Computed values

With r2SCAN+rVV10, we obtain for CF2 on clean NiO(100) (undissociated, 0.73 molecules/nm²) (remark: no Hubbard U) a closest bonding distance of adsorbate C to surface Ni of 1.94 Å, a closest bonding distance of adsorbate C to surface O of 1.41 Å and a largest Δr(C–F) upon adsorption of 0.104 Å.